First-principles data

- rhombohedral Bi2Te3 [R-3m]: rev-vdW-DF2 formation energy -0.2 eV/atom; vs experiment: formation enthalpy -77.4 kJ/mol, or -0.16 eV/atom (298 K)
- monoclinic IrCoTi4 [C2/m]: r²SCAN largest atomic moment 1.37 μB, magnetisation 0.10 T, size of the spin polarisation at Fermi level 7 %, lead of parallel spins over the best other order 13 meV per magnetic atom
- tetragonal IrTh3H4O4 [P4/mbm]: r2SCAN+rVV10 density 10.53 g/cm³, energy above competing phases 112 meV/atom, cohesive energy 6.23 eV/atom, states at Fermi level 0.23 per eV per atom
- V(OH)2 [P-3m1]: r2SCAN+U density 3.37 g/cm³, energy above competing phases 76 meV/atom
- InSn3Sb [Cm]: r2SCAN+rVV10 volume 35 Å³/atom
- monoclinic RuIn2O5 [C2/m]: r²SCAN volume 12 Å³/atom
- triclinic K5GeO3N2H3 [P-1]: r²SCAN density 2.58 g/cm³, cohesive energy 3.45 eV/atom
- monoclinic Zn2GeO3 [P21/c]: r²SCAN volume 13 Å³/atom
- WRe3C2 [P-6m2]: r²SCAN net magnetic moment 0.0 μB/atom
- CoPd5Si3 [Amm2], double counting: fixed, bands: pbesol, kelvin: 600: PBEsol+DMFT at 600 K with a fixed double counting, paramagnetic paramagnet's gap by DMFT 0.0 eV, mass enhancement by DMFT 1.36, electronic heat capacity coefficient γ by DMFT, per formula unit 14.3 mJ/(mol K²), paramagnet's largest lasting local moment along one axis by DMFT 0.41 μB, largest instantaneous local moment along one axis by DMFT 1.41 μB
- trigonal Pt2CoTe4 [P-3m1]: r2SCAN+rVV10 formation energy -0.2 eV/atom
- monoclinic In5Mn2Hf4 [P2/m]: r²SCAN density 10.24 g/cm³, energy above competing phases 30 meV/atom, cohesive energy 4.20 eV/atom, states at Fermi level 0.48 per eV per atom
- monoclinic Ru3TiB2 [Pm]: r²SCAN volume 11 Å³/atom
- monoclinic Mg3CuSbF5 [P21]: r2SCAN+rVV10 density 4.24 g/cm³, energy above competing phases 95 meV/atom, cohesive energy 4.54 eV/atom, states at Fermi level 0.09 per eV per atom
- Ag2FeO4 [Fddd]: r²SCAN formation energy -0.6 eV/atom
- tetragonal RhRb3O2 [P41212]: r²SCAN density 4.27 g/cm³, energy above competing phases 17 meV/atom, cohesive energy 3.26 eV/atom
- monoclinic Mn2BiLuSi2O10 [C2]: HSE06 net magnetic moment 0.0 μB/atom
- hexagonal Mo4Mg15O21 [P63/mcm]: r2SCAN+U density 4.46 g/cm³, energy above competing phases 49 meV/atom
- Ba3Mo2As4 [Cm]: r²SCAN net magnetic moment 0.0 μB/atom
- monoclinic VSnBaN3 [P21/c]: r²SCAN density 5.49 g/cm³, cohesive energy 4.85 eV/atom
- triclinic AuLa3O6 [P-1], no spin: r²SCAN volume 17 Å³/atom
- tetragonal AlPdMn [P4/mmm]: r²SCAN formation energy -0.5 eV/atom
- monoclinic CuY3O5 [P21/m]: r²SCAN density 4.99 g/cm³, energy above competing phases 89 meV/atom, cohesive energy 6.61 eV/atom
- rhombohedral Be2ZnN2 [R-3m]: HSE06 computed band gap 1.7 eV